Calculated properties

CsCr(SeO4)2 [P-3] by r2SCAN shifted to the HSE06 gap → direct absorption onset at α = 1 μm⁻¹ 5.15 eV, computed absorption edge offset above Eg 0.33 eV, direct absorption onset at α = 10 μm⁻¹ 6.32 eV, α at 589 nm (direct transitions only) 0.00 per μm, ideal solar cell efficiency for a 0.5 μm thick absorber with direct absorption only 0.0 %
RbAu(IO3)4 [C2] by r2SCAN meta-GGA → electron effective mass at 2° from the a axis 2.6 m_e, electron effective mass me* along the b direction 19 m_e, effective electron mass at 2° to the ab-plane normal 20 m_e